DFT results

Compound, Space group, System, Method, Formation energy [eV]
ordered Mg0.5Cd0.5Te, "P3m1, trigonal", "neutral V(Mg) defect, 36-atom supercell, elemental reference states", DFT (LDA), 3.71